At the HSE06 on r²SCAN geometries level, an O atom (bonded to 1 In, 1 Ga and 1 Zn; 3.28 Å from the defect) at an O vacancy holding one H (charge -1; as H on metal; the missing O was bonded to 1 In, 1 Ga and 2 Zn; nearest metals Zn at 1.6 Å, Zn at 1.9 Å, Ga at 2.2 Å, In at 2.6 Å and Ga at 3.0 Å) in amorphous InGaZnO4 (cooled at 3 K/ps) (remark: such values missed their lab check; a learned potential made the glass; metals trap two of the electrons, and in HSE06 such forms are almost never as stable as charge +1) shows a ¹⁷O C_Q of 3.59 MHz.